r²SCAN gives Mg5Zn3Ta4O18 (P3, no. 143) a net moment of 0.00 μB/atom.

HSE06 predicts that ZnHfN2 (P3m1, no. 156) has a net moment of 0.00 μB/atom.